DFT results

Calculations on rhombohedral LuNb$_6$Cl$_{18}$ (No. 148) with r2SCAN+rVV10 yield a second-order elastic constant C$_{15}$ of -3.2 GPa.
Calculations on cubic YScAg$_2$ (No. 225) with r²SCAN yield an ε$_1$ at 633 nm of -4.5 and an imaginary permittivity ε″ at 633 nm of 7.1.